First-principles data

| Compound | Space group | System | Theory | Remark | Work function [eV] | experiment |
|---|---|---|---|---|---|---|
| Ti-Ni-Au-Zn compound TiNi2AuZn2 | P4mm | (110) facet, 6.3 Å film | r²SCAN+rVV10 | - | 4.7 | - |
| Rh | - | (111) film, about 11 Å thick, with Pd for the outermost Rh | GGA-PBEsol | - | 5.2 | - |
| (111) CaF2-type platinum dialuminide surface | - | 13.6 Å film | PW91 | - | 4.2 | - |
| (111) fluorite-type AuIn2 surface | - | 15.5 Å film | DFT-LDA | - | 4.2 | - |
| Hf2ZrC3 (hafnium zirconium carbide) | P-3m1 | (10-10) facet, 11.4 Å film | PW91 | - | 3.9 | - |
| Ta5NbC6 | C2/m | (100) surface, 9.4 Å film | GGA-PBEsol | - | 4.1 | - |
| (001) fcc nickel hydride surface | - | 11.2 Å film | GGA-PBEsol | - | 4.9 | - |
| Au-Cu-Sn compound AuCuSn2 | P-3m1 | (11-20) facet, 8.5 Å film | PBEsol+D3 | - | 4.4 | - |
| Sc3CoC4 (scandium cobalt carbide) | Immm | (100) facet, 5.1 Å film | GGA-PBEsol | - | 3.9 | - |
| CuInF4 | C2/m | (100) surface, 13.7 Å film | GGA-PBEsol | - | 5.3 | - |
| (10-10) 3R-copper indium oxide surface | - | 4.8 Å film | GGA-PBEsol | - | 5.6 | - |
| TiPdSi2 | Pmn21 | (100) surface, 5.9 Å film | optB88-vdW | - | 4.8 | - |
| bcc Fe | Im-3m | (111) surface, 4.1 Å film | GGA-PBE | - | 3.9 | work function = 4.81 eV (bcc, single crystal, (111) face, photoemission) |
| GeSiCSn | R3m | (11-20) surface, 5.6 Å film | GGA-PBEsol | - | 4.8 | - |
| HfSTe | P3m1 | free-standing 2D crystal, 2 layers | DFT-LDA | doubtful | 5.1 | - |
| CoCu | P-6m2 | (11-20) surface, 8.7 Å film | r²SCAN | - | 4.5 | - |
| (11-20) PdPtSbI surface | P3m1 | 8.5 Å film | GGA-PBEsol | - | 4.7 | - |
| ZrTiN2 (zirconium titanium nitride) | R-3m | (11-20) facet, 9.4 Å film | GGA-PBE | - | 2.7 | - |
| Sc-Ag compound ScAg2 | I4/mmm | (001) facet, 4.5 Å film | DFT-LDA | - | 4.6 | - |
| Nb-W-Mo compound NbWMo2 | Cmmm | (010) facet, 4.5 Å film | GGA-PBE | - | 4.7 | - |
| Hg2AsI | R3m | sheet, 1 layer | DFT-LDA | doubtful | 4.2 | - |
| (100) PbSi2C3 surface | Imm2 | 4.9 Å film | PBE+D3 | - | 4.5 | - |
| ZrSiS | P4/nmm | (100) surface, 8.8 Å film | MS2 | - | 4.6 | - |
| ScGe2SbSe5 | - | cadmium at the antimony position in a sheet, 1 in 4 | BLYP | doubtful | 6.2 | - |
| TiFeB2 (titanium iron boride) | Pmn21 | (100) facet, 9.1 Å film | r²SCAN | not the ground state; doubtful | 4.1 | - |
| HfSe (hafnium selenide) | - | (11-20) thin film, about 9 Å thick, with Te for the outermost Se | r²SCAN+SOC | - | 3.6 | - |
| Sn2CuO3 (tin copper oxide) | P4/nmm | free-standing 2D crystal, 1 layer | DFT-LDA | - | 4.3 | - |
| YPtSb | F-43m | (110) surface, 13.8 Å film | DFT-LDA | - | 3.9 | - |
| HfZrTi2N2 (hafnium zirconium titanium nitride) | Cmmm | (100) facet, 10.4 Å film | r²SCAN | - | 3.6 | - |
| NbSSe | R3m | free-standing 2D crystal, 4 layers | vdW-DF-cx | doubtful | 5.9 | - |
| Ag-Au compound AgAu2 | Immm | (010) facet, 10.2 Å film | PBE+D3(BJ) | - | 4.7 | - |
| Pd-Au-Sn compound PdAuSn8 | - | (010) thin film, about 12 Å thick (on the ordered crystal's own axes), with In for the outermost Sn | rev-vdW-DF2 | - | 4.2 | - |